Simulation summary

| Crystal | Space group | Functional | Remark | Alloy formation enthalpy from the P4/nmm parent compounds HfPt and VPt [meV atom⁻¹] |
|---|---|---|---|---|
| HfVPt2 | Imma | r²SCAN+SOC | doubtful: the cell and its end members may not have kept one structure | 67.12 |